Calculated properties

C4H10F4GeS2 (space group P21/c), at 3 GPa / r2SCAN+rVV10 / calculated energy band gap: 5.1 eV
HfZrO2Se2 (space group Pmm2), at 8 GPa / GW (G₀W₀@PBE) / calculated energy band gap: 1.5 eV
Cs2 F6 Li1 N1 (space group Fm-3m), at 3 GPa / GW (G₀W₀@PBEsol) / calculated energy band gap: 5.1 eV
Pd2 Pt5 W1 (space group Fmmm) / LDA / calculated energy band gap: 0.0 eV
Ca1 Ga1 Pt2 Y1 (space group Imm2) / HSE06 / calculated energy band gap: 0.0 eV
Ta2Mn3Au (space group P63/mmc) / PBEsol / calculated energy band gap: 0.0 eV
Hf2 Se8 V1 Zr1 (space group C2/m) / HSE06 / calculated energy band gap: 0.0 eV
Pd2Rh2Cu (space group Cmcm) / HSE06 / calculated energy band gap: 0.0 eV
paraelectric LiTaO3, +4.5% shear strain between [0001] and [1-100] / rVV10 / calculated energy band gap: 3.3 eV [experiment: unstrained LiTaO3 (R3c): band gap = 4.7 eV]
Pt2 S8 Sn1 Ti1 (space group C2/m), +1.6% uniaxial strain along [001] / GFN1-xTB (tight binding) / calculated energy band gap: 0.5 eV
As3 Cu1 Ge2 (space group Cc), at 0.5 GPa / r2SCAN / calculated energy band gap: 0.0 eV
Be2AlGaSi2P6 (space group P1) / r2SCAN / calculated energy band gap: 1.7 eV
Al1 B2 Ga5 N8 (space group P3m1), at 3 GPa / TASK / calculated energy band gap: 3.7 eV
Al1 In3 N2 P2 (space group Pmm2) / SCAN / calculated energy band gap: 0.0 eV
C8 O4 Te2 (space group Pnnm) / DD-RSH-CAM / calculated energy band gap: 2.4 eV
A15 Ti3Ir (space group Pm-3n), +1% uniaxial strain along [001] / HSE06 / calculated energy band gap: 0.0 eV [experiment: unstrained Ti3Ir (A15, Pm-3n): band gap = 0 eV (a metal, no gap)]
CaMgAl4 (space group F-43m) / HSE12s / calculated energy band gap: 0.0 eV
Ge1 Sb4 Se7 (space group P-3m1), +1.5% uniaxial strain along [1-100] / r2SCAN / calculated energy band gap: 0.2 eV
Al1 As4 Ga5 P2 (space group Pmm2), +5.4% shear strain between [010] and [001] / HSE06@PBE / calculated energy band gap: 1.5 eV
Cd2 S5 Te1 Zn4 (space group P3), on the lattice of Mg2Zn4S5Te / evGW0@r2SCAN / calculated energy band gap: 3.1 eV
S1 Se3 Ti1 Zr1 (space group Pm) / rev-vdW-DF2 / calculated energy band gap: 0.0 eV
Au1 S3 Sn1 Y1 (space group Cmcm), +1.5% biaxial strain in the (001) plane / WC / calculated energy band gap: 0.9 eV
Cl6 Cu1 In1 Ti1 (space group P312), +1.5% biaxial strain in the (0001) plane / BEEF-vdW / calculated energy band gap: 0.4 eV
Pt4 S3 Se7 Sn1 (space group P3m1), -2.25% biaxial strain in the (0001) plane / HSE06+D3 / calculated energy band gap: 1.0 eV
Ir1 La4 S2 Se1 (space group P2/m), -2.4% uniaxial strain along [001] / r2SCAN / calculated energy band gap: 0.0 eV
Hf1 N4 Ti1 V1 (space group Cmc21) / HSE06 / calculated energy band gap: 0.0 eV
La2PbI2 (space group R-3m), +1% biaxial strain in the (001) plane, other dimensions held / M05-2X / calculated energy band gap: 2.8 eV
Ge2Bi2Se5, sheet / HSE12s / calculated energy band gap: 1.0 eV
B2 Co3 Mo1 (space group P6/mmm) / HSE06 / calculated energy band gap: 0.0 eV
Al1 N3 P2 (space group P-3m1) / HSE06 / calculated energy band gap: 0.0 eV
thortveitite-type In2Si2O7 / HISS+SOC / calculated energy band gap: 5.8 eV
Ag3 Au1 In8 (space group I4/m) / HSE12 / calculated energy band gap: 0.0 eV